1. Ca2Ta2O7 in C2/m, (110) surface, 10.9 Å film: HSE12+SOC calculated band gap 6.11 eV
2. Zn2BeS3 in Imm2: MGGAC calculated band gap 3.91 eV
3. TaOsSb in F-43m, (110) surface, 6.5 Å film: HSE06 calculated band gap 0.00 eV
4. Zn4IrY5 in P4/mmm: HSE06 calculated band gap 0.00 eV
5. CaAl4 in I4/mmm: HISS calculated band gap 0.00 eV
6. Ni5Fe4Mn(110) in P4/m, film thickness 11.7 Å: HSE06 calculated band gap 0.00 eV
7. NiRuTi2Sb2(110) in I-42d, film thickness 10.6 Å: r2SCAN+rVV10 calculated band gap 0.21 eV
8. Cu4PbCa3As4F4 in I4mm: HSE06 calculated band gap 0.00 eV